DFT results

Zr2IrP (P21/m), (010) surface, 5.7 Å film; r²SCAN; vacuum work function 3.65 eV
InSnBi(110) slab (F-43m, no. 216), 10.3 Å thick; r²SCAN; mean density of states in a window of roughly ±0.2 eV centred on EF 0.481 states/eV per atom
1T-ZrTe2 (P-3m1), Mo substituting for Zr, 1 in 9; optB88-vdW (remark: doubtful: it includes the strain energy of another functional's geometry); substitutional energy 3.11 eV
La2PdAs2 (P63/mmc, no. 194), substitutional platinum on the palladium site (Pt_Pd), substitution level 1/6; r²SCAN; lattice parameter a 4.396 angstrom; cell length c 15.19 angstrom; average bond length at the dopant site (3 nearest neighbors) 2.540 angstrom; relative variation of the volume per atom 0.001 %
hawleyite (CdS), substitutional chromium on the cadmium site (Cr_Cd), substitution level 1/16; HSE (remark: doubtful: differences from other cells or methods may come from unequal k-meshes, smearings or other settings); theoretical width of the largest electronic gap close to EF 1.094 eV; theoretical occupied-unoccupied gap 1.094 eV; vs lab value: undoped CdS (cubic, F-43m): band gap 2.48 eV
SrPdP (I41md, no. 109); PET-OMAD-S (machine-learned potential); cell volume per atom 21.1 Å³/atom
NbNi2Al (P63/mmc), (11-20) surface, 10.0 Å film; GGA-PBEsol; mean density of states in a window of roughly ±0.2 eV centred on EF 0.781 states/eV per atom
NaY3SiS7 (P63, no. 173), neutral native sodium interstitial (Na_i), simulation box of 24 atoms; GGA-PBEsol (remark: doubtful); net μ_spin per cell 0.343 Bohr magnetons; highest spin magnetic moment among all atomic sites 0.046 Bohr magnetons
Fr2AgInCl6 (Fm-3m, no. 225), substitutional zinc on the indium site (Zn_In), substitution level 1/4; r2SCAN+rVV10 (remark: doubtful); net μ_spin per cell 0.250 Bohr magnetons; highest spin magnetic moment among all atomic sites 0.035 Bohr magnetons
LaIr2PdAl4 (R-3m, no. 166); HSE; mean density of states in a window of roughly ±0.4 eV centred on EF 0.304 states/eV per atom
TiNiCuAl, thin (110)-oriented layer, around 8 angstroms thick, outermost aluminum swapped out for iridium; HSE; theoretical energy gap 0.00 eV
AgSn2Bi (Cmcm, no. 63); HSE (remark: doubtful: it includes the strain energy of another functional's geometry); ΔHf 0.12 eV per atom
La2Au4Ga3Sb (P-4m2, no. 115), neutral gallium-on-lanthanum antisite (Ga_La), simulation box of 30 atoms; HSE; mean density of states in a window of roughly ±0.4 eV centred on EF 0.369 states/eV per atom
TaPt2Ni(100) slab (Pmmn, no. 59), 6.6 Å thick; PET-OMat-S (machine-learned potential); γ_surf 2.05 J m-2
BaSnBi2 (Cmcm), (110) surface, 9.0 Å film; GGA-PBEsol; γ_surf 0.53 J m-2
ZrFe4Si2 (P42/mnm, no. 136); MACE-MPA-0 (machine-learned potential); ΔHf -0.50 eV per atom
Mg3ZnAl (C2/m), (001) surface, 8.3 Å film; rev-vdW-DF2; vacuum work function 4.01 eV
LaZn3In (C2/m, no. 12), substitutional magnesium on the zinc site (Mg_Zn) (4-fold site), substitution level 1/18; r²SCAN; substitutional energy 0.16 eV
MgY4AuZn2 (R-3m), neutral Y-on-Mg antisite, 32-atom cell, from the pure elements; vdW-DF2 (remark: doubtful: it includes the strain energy of another functional's geometry); ΔEf 1.56 eV
Sc6Sn2Si (P31m, no. 157), substitutional yttrium on the scandium site (Y_Sc) (12-fold site), substitution level 1/18; GGA-PBEsol; mean density of states in a window of roughly ±0.4 eV centred on EF 1.327 states/eV per atom
Hf3Te2 (I4/mmm); rVV10; cell volume per atom 25.7 Å³/atom
Fe8Zn(100) slab (I4/mmm, no. 139), 8.4 Å thick; HSE; mean density of states in a window of roughly ±0.2 eV centred on EF 0.346 states/eV per atom; near-EF spin polarization -22.22 %; highest spin magnetic moment among all atomic sites 3.286 Bohr magnetons
YFeSi(100) slab (P4/nmm, no. 129), 6.0 Å thick; r²SCAN (remark: doubtful); vacuum work function 3.22 eV
RaBiSbO6 (C2, no. 5); OFR2 (remark: doubtful: it includes the strain energy of another functional's geometry); mixing enthalpy with respect to P-31m RaBi2O6 and P-31m RaSb2O6 2.780 meV/atom